First-principles data

adsorbed Ag monomer on Cu(110) stretched biaxially by 1.5% by transition-state theory on RPBE with r²SCAN+rVV10's prefactor (remark: not checked against measurements) => rate per path of hopping in the second easiest direction (25 °C) 0.33 s⁻¹, rate per path of hopping in the second easiest direction (100 °C) 130 s⁻¹, rate per path of hopping in the second easiest direction (250 °C) 110000 s⁻¹, rate per path of hopping in the second easiest direction (400 °C) 4.9e+06 s⁻¹
ZnO (space group P63mc) with 1.39% Mn occupancy of the Zn sites (5.9×10²⁰ Mn atoms per cm³), periodically doped with neutral impurities, r2SCAN cell parameters from before doping, excluding SOC by LAK on r²SCAN geometries (remark: not checked against measurements) => calculated mean energy of the second-lowest majority-spin Mn d level in the gap (above the valence band edge) 0.83 eV, calculated bottom of the second-lowest majority-spin Mn d level in the gap (above the valence band edge) 0.81 eV, calculated top of the second-lowest majority-spin Mn d level in the gap (above the valence band edge) 0.85 eV, filling of the second-lowest majority-spin Mn d level in the gap 100 %, share on Mn of the second-lowest majority-spin Mn d level in the gap 67 %
glassy InGaZnO₄, reaction Ga-O + NH3 → Ga-NH2 + H-O of one molecule with one Ga-O bond, attack on Ga with 5 O ligands, at one bond of length 1.91 Å selected for a low TS, leaving O attached to 2 Ga and 1 In at 104° and 105° relative to the bond by PBE0-D3(BJ) on r²SCAN+rVV10 geometries (remark: barely checked against measurements; a learned potential made the glass; other bonds change too; probably about 0.2 eV too low, to judge by coupled cluster on molecules; the search is unsure in glasses with a metal; includes the molecule's move from another atom, where it may react more easily) => activation barrier (from the molecule's lowest state beside the bond) 1.10 eV
wurtzite aluminium nitride [P6₃mc], Zr–H defect pair (Zr_Al–Hᵢ), charge -1, spin 1/2, about Cs symmetry, nucleus: Zr with 1 H at 1.85 Å and 5 N at 2.09 to 2.81 Å, part of the defect and with the most spin by HSE06 (remark: hardly checked against measurements for such a metal; the orbital term is left out, and may be large; the isotropic part lacks core polarization) => axial ⁹¹Zr hyperfine coupling b (A∥ = a + 2b) -14.5 MHz